Computed values

1. interstitial H at the coincidence interface of C54 TiSi2(001) with N-terminated wurtzite AlN(000-1), solute coverage of one atom per 0.79 nm², surface unit cells matched 4:9, relative rotation 0.1°, 2.5% and 1.9% strain on AlN, a < b < c setting: RPBE (remark: not checked against measurements; an idealized interface, with no sites tried inside the AlN) segregation energy from an interstitial site in bulk TiSi2 (negative if bound) (most stable site) -0.70 eV